Simulation summary

Crystal & Symmetry & Theory & Magnetization M [μB per atom] \\
\hline
Ni3Au3Co & Imm2 & DFT-PBEsol & 0.44 \\
TaRuPb2O6 & P4/mmm & HSEsol & 0.10 \\